Simulation summary

- amorphous Ga-Zn oxide (Ga:Zn = 1:1), Ga atom (neighbours O at 1.79, 1.83 and 1.86 Å; nearest metal Zn at 2.69 Å; 1.68 Å from the defect) with the most spin in its sphere at an O vacancy (charge +1; the missing O was bonded to 2 Ga and 1 Zn; nearest metals Ga at 1.7 Å, Ga at 1.9 Å, Zn at 2.6 Å, Zn at 2.8 Å and Ga at 3.3 Å): r²SCAN (remark: not checked against measurements; a learned potential made the glass; it may ionize in a larger cell; this method's Ga and In couplings were 30 to 70% too small in two measured radicals; the isotropic part lacks core polarization; this form is never the stable one in HSE06) isotropic hyperfine parameter for ⁶⁹Ga 1411 MHz, smallest-magnitude principal value of the ⁶⁹Ga hyperfine tensor 1354 MHz, intermediate-magnitude ⁶⁹Ga A-tensor principal component 1357 MHz, ⁶⁹Ga HFC tensor principal value of greatest magnitude 1522 MHz
- amorphous InGaZnO4 generated with a cooling rate of 270 K/ps, Ga atom (neighbours O at 1.84, 1.85, 1.86 and 1.93 Å; nearest metal Zn at 2.92 Å; 4.05 Å from the defect) at an O vacancy (charge +1; the missing O was bonded to 1 In and 2 Ga; nearest metals Ga at 1.5 Å, Ga at 1.7 Å, In at 2.4 Å, In at 3.4 Å and In at 3.7 Å): HSE06 on r2SCAN geometries (remark: not checked against measurements; a learned potential made the glass; this method's Ga and In couplings were 30 to 70% too small in two measured radicals; the isotropic part lacks core polarization; this form is never the stable one in HSE06) isotropic hyperfine parameter for ⁶⁹Ga 93.0 MHz, smallest-magnitude principal value of the ⁶⁹Ga hyperfine tensor 88.0 MHz, intermediate-magnitude ⁶⁹Ga A-tensor principal component 88.0 MHz, ⁶⁹Ga HFC tensor principal value of greatest magnitude 102 MHz
- a-Ga2O3, Ga atom (neighbours O at 1.86, 1.87, 1.88 and 1.89 Å; nearest metal Ga at 3.12 Å; 2.38 Å from the defect) at interstitial H (charge 0; as unbonded H; nearest metals Ga at 2.4 Å, Ga at 2.7 Å, Ga at 2.8 Å, Ga at 2.9 Å and Ga at 3.0 Å): r²SCAN (remark: a learned potential made the glass; this method's Ga and In couplings were 30 to 70% too small in two measured radicals; the isotropic part lacks core polarization; this form is never the stable one in HSE06) isotropic hyperfine parameter for ⁶⁹Ga -54.2 MHz, smallest-magnitude principal value of the ⁶⁹Ga hyperfine tensor -49.5 MHz, intermediate-magnitude ⁶⁹Ga A-tensor principal component -56.3 MHz, ⁶⁹Ga HFC tensor principal value of greatest magnitude -56.7 MHz
- a-InGaZnO (In:Ga:Zn = 1:3:6), Ga atom (neighbours O at 1.83, 1.84 and 1.92 Å; nearest metal Ga at 2.95 Å; 1.56 Å from the defect) with the most spin in its sphere at an O vacancy (charge +1; the missing O was bonded to 2 Ga and 1 Zn; nearest metals Ga at 1.5 Å, Ga at 1.6 Å, Zn at 3.0 Å, Zn at 3.1 Å and Zn at 3.5 Å): r²SCAN (remark: not checked against measurements; a learned potential made the glass; this method's Ga and In couplings were 30 to 70% too small in two measured radicals; the isotropic part lacks core polarization; this form is never the stable one in HSE06) isotropic hyperfine parameter for ⁶⁹Ga 1475 MHz, smallest-magnitude principal value of the ⁶⁹Ga hyperfine tensor 1418 MHz, intermediate-magnitude ⁶⁹Ga A-tensor principal component 1420 MHz, ⁶⁹Ga HFC tensor principal value of greatest magnitude 1587 MHz
- amorphous In-Ga oxide (In:Ga = 1:5), Ga atom (neighbours O at 1.90, 1.92, 1.97 and 2.01 Å; nearest metal Ga at 2.90 Å; 1.92 Å from the defect) with the most spin in its sphere at an O vacancy (charge +1; the missing O was bonded to 3 Ga; nearest metals Ga at 1.7 Å, Ga at 1.9 Å, Ga at 2.2 Å, Ga at 3.4 Å and Ga at 3.5 Å): LAK on r2SCAN geometries (remark: not checked against measurements; a learned potential made the glass; the isotropic part lacks core polarization; this form is never the stable one in HSE06) isotropic hyperfine parameter for ⁶⁹Ga 1261 MHz, smallest-magnitude principal value of the ⁶⁹Ga hyperfine tensor 1203 MHz, intermediate-magnitude ⁶⁹Ga A-tensor principal component 1205 MHz, ⁶⁹Ga HFC tensor principal value of greatest magnitude 1375 MHz
- a-InGaZnO (In:Ga:Zn = 1:2:1), Ga atom (neighbours O at 1.88, 1.91, 1.93, 1.99 and 1.99 Å; nearest metal In at 2.71 Å; 4.28 Å from the defect) at an O vacancy (charge +1; the missing O was bonded to 3 Ga; nearest metals Ga at 1.7 Å, Ga at 1.9 Å, Ga at 2.6 Å, Ga at 3.4 Å and Zn at 3.4 Å): LAK on r2SCAN geometries (remark: not checked against measurements; a learned potential made the glass; the isotropic part lacks core polarization; this form is never the stable one in HSE06) isotropic hyperfine parameter for ⁶⁹Ga 21.8 MHz, smallest-magnitude principal value of the ⁶⁹Ga hyperfine tensor 19.8 MHz, intermediate-magnitude ⁶⁹Ga A-tensor principal component 20.3 MHz, ⁶⁹Ga HFC tensor principal value of greatest magnitude 25.4 MHz
- a-InGaZnO (In:Ga:Zn = 2:1:3), Ga atom (neighbours O at 1.80, 1.85 and 1.89 Å; nearest metal Zn at 2.73 Å; 2.25 Å from the defect) with the most spin in its sphere at an O vacancy holding one H (charge 0; as H on metal; the missing O was bonded to 2 In, 1 Ga and 1 Zn; nearest metals Zn at 2.1 Å, In at 2.2 Å, In at 2.2 Å, Ga at 2.2 Å and Zn at 3.4 Å): LAK on r2SCAN geometries (remark: not checked against measurements; a learned potential made the glass; the isotropic part lacks core polarization; this form is never the stable one in HSE06) isotropic hyperfine parameter for ⁶⁹Ga 1010 MHz, smallest-magnitude principal value of the ⁶⁹Ga hyperfine tensor 944 MHz, intermediate-magnitude ⁶⁹Ga A-tensor principal component 947 MHz, ⁶⁹Ga HFC tensor principal value of greatest magnitude 1137 MHz
- Ga-Zn-O in the amorphous phase (Ga:Zn at. ratio 2:1), Ga atom (neighbours O at 1.77, 1.83 and 1.83 Å; H at 1.73 Å; nearest metal Zn at 2.73 Å; 1.73 Å from the defect) at an O vacancy holding two H (charge +1; as two H on metals; the missing O was bonded to 2 Ga and 1 Zn; nearest metals Zn at 1.8 Å, Ga at 1.9 Å, Ga at 2.2 Å, Ga at 3.0 Å and Ga at 3.3 Å): r²SCAN (remark: a learned potential made the glass; the structure isn't a minimum in HSE06; this method's Ga and In couplings were 30 to 70% too small in two measured radicals; the isotropic part lacks core polarization; this form is never the stable one in HSE06) isotropic hyperfine parameter for ⁶⁹Ga -44.9 MHz, smallest-magnitude principal value of the ⁶⁹Ga hyperfine tensor 2.6 MHz, intermediate-magnitude ⁶⁹Ga A-tensor principal component -66.0 MHz, ⁶⁹Ga HFC tensor principal value of greatest magnitude -71.3 MHz
- amorphous Ga-Zn oxide (Ga:Zn = 1:2), Ga atom (neighbours O at 1.88, 1.89, 1.94 and 2.30 Å; H at 1.66 Å; nearest metal Zn at 2.96 Å; 1.66 Å from the defect) at an O vacancy holding one H (charge 0; as H on metal; the missing O was bonded to 2 Ga and 1 Zn; nearest metals Zn at 1.9 Å, Ga at 2.0 Å, Ga at 2.0 Å, Zn at 2.5 Å and Ga at 3.3 Å): LAK on r2SCAN geometries (remark: not checked against measurements; a learned potential made the glass; it may ionize in a larger cell; the isotropic part lacks core polarization; this form is never the stable one in HSE06) isotropic hyperfine parameter for ⁶⁹Ga 411 MHz, smallest-magnitude principal value of the ⁶⁹Ga hyperfine tensor 398 MHz, intermediate-magnitude ⁶⁹Ga A-tensor principal component 398 MHz, ⁶⁹Ga HFC tensor principal value of greatest magnitude 436 MHz
- a-InGaZnO (In:Ga:Zn = 1:1:2), Ga atom (neighbours O at 1.83, 1.84, 1.87 and 1.95 Å; nearest metal Zn at 2.81 Å; 4.54 Å from the defect) at an O vacancy (charge +1; the missing O was bonded to 1 In, 1 Ga and 2 Zn; nearest metals Ga at 1.9 Å, Zn at 1.9 Å, In at 2.1 Å, Zn at 2.4 Å and In at 3.3 Å): LAK on r2SCAN geometries (remark: not checked against measurements; a learned potential made the glass; it may ionize in a larger cell; the isotropic part lacks core polarization; this form is never the stable one in HSE06) isotropic hyperfine parameter for ⁶⁹Ga 107 MHz, smallest-magnitude principal value of the ⁶⁹Ga hyperfine tensor 104 MHz, intermediate-magnitude ⁶⁹Ga A-tensor principal component 104 MHz, ⁶⁹Ga HFC tensor principal value of greatest magnitude 113 MHz
- Ga-Zn-O in the amorphous phase (Ga:Zn at. ratio 5:1), Ga atom (neighbours O at 1.86, 1.88, 1.89 and 1.90 Å; nearest metal Ga at 2.95 Å; 4.06 Å from the defect) at an O vacancy (charge +1; the missing O was bonded to 3 Ga; nearest metals Ga at 1.9 Å, Ga at 2.1 Å, Ga at 2.2 Å, Zn at 2.9 Å and Ga at 3.0 Å): r²SCAN (remark: not checked against measurements; a learned potential made the glass; it may ionize in a larger cell; this method's Ga and In couplings were 30 to 70% too small in two measured radicals; the isotropic part lacks core polarization; this form is never the stable one in HSE06) isotropic hyperfine parameter for ⁶⁹Ga 147 MHz, smallest-magnitude principal value of the ⁶⁹Ga hyperfine tensor 144 MHz, intermediate-magnitude ⁶⁹Ga A-tensor principal component 144 MHz, ⁶⁹Ga HFC tensor principal value of greatest magnitude 152 MHz
- amorphous In-Ga-Zn oxide (In:Ga:Zn = 1:3:2), Ga atom (neighbours O at 1.82, 1.92 and 1.96 Å; nearest metal Zn at 3.07 Å; 1.81 Å from the defect) with the most spin in its sphere at an O vacancy holding one H (charge 0; as H on metal; the missing O was bonded to 1 In, 1 Ga and 1 Zn; nearest metals Zn at 1.8 Å, Ga at 1.8 Å, In at 2.5 Å, Ga at 3.1 Å and Zn at 3.2 Å): LAK on r2SCAN geometries (remark: not checked against measurements; a learned potential made the glass; the isotropic part lacks core polarization; this form is never the stable one in HSE06) isotropic hyperfine parameter for ⁶⁹Ga 2949 MHz, smallest-magnitude principal value of the ⁶⁹Ga hyperfine tensor 2872 MHz, intermediate-magnitude ⁶⁹Ga A-tensor principal component 2873 MHz, ⁶⁹Ga HFC tensor principal value of greatest magnitude 3101 MHz